First-principles data

Lu2SeO5 [Aem2], on the lattice of Bi2SeO5 by r2SCAN+D3(BJ) (remark: doubtful) -> directionally averaged hole effective mass (harmonic mean) 2.763 m_e
β′-molybdenum trioxide, at 4.5 GPa by DFT-PBEsol -> directionally averaged hole effective mass (harmonic mean) 2.090 m_e
Rb2Li2SeTe [P4mm] by DFT-r2SCAN (remark: doubtful: two programs disagree under PBEsol) -> directionally averaged hole effective mass (harmonic mean) 0.902 m_e
In2Zn2O5 [P-3m1] by rev-vdW-DF2 (remark: doubtful) -> directionally averaged hole effective mass (harmonic mean) 1.711 m_e, isotropic Poisson ratio (VRH) 0.360
HfMo2O8 [P-3m1] by MVS -> directionally averaged hole effective mass (harmonic mean) 4.343 m_e
WPbO4 [P213] by AM05 -> directionally averaged hole effective mass (harmonic mean) 4.243 m_e
LiNbO3-type zinc metastannate [R3c] by DFT-HSE06 (remark: doubtful) -> directionally averaged hole effective mass (harmonic mean) 2.406 m_e
C6H2Cl2N2O [P212121], using the C6H2Br2N2O cell parameters by r2SCAN+D3(BJ) (remark: doubtful) -> directionally averaged hole effective mass (harmonic mean) 8.263 m_e